{"formula": "monoclinic Al1 Cl2 Se2 Y1", "sg": "P2/c, no. 13", "xc": "r²SCAN", "magnetic moment [μB per atom]": 0.00}
{"formula": "NaCaLa6Al12Th8Si12O20", "sg": "R-3m", "xc": "r²SCAN", "magnetic moment [μB per atom]": 0.00}